First-principles data

crystal & case & theory & remark & total Bader charge of the molecule [e] & proportion of the isolated molecule's spin that remains localised on it & intramolecular bond length [Å] & largest shift in position of a host atom [Å] & distortion energy of the glass matrix [eV] & residual deformation energy of the host after guest removal [eV] \\
\hline
ZrO$_2$ in non-crystalline form & one triplet O2 molecule, at one cell's bottleneck, in a ring of 5 Zr and 5 O atoms, centred 1.09 Å from the nearest atom of the undisturbed glass, closest contact O to O 2.15 Å, at the transition state & r2SCAN+rVV10 & a learned potential made the glass; bonds of the glass change; the search can miss sites where the gas takes an electron or reacts; for the intact gas, which may also react with the glass; the gas is partly an ion, which semilocal DFT favours; some of the gas's spin passes to the glass; one of the path's saddles is unconfirmed, so the barrier may be too low; a lower path may be missing & -0.35 & 0.79 & 1.283 & 1.73 & 3.87 & 1.00 \\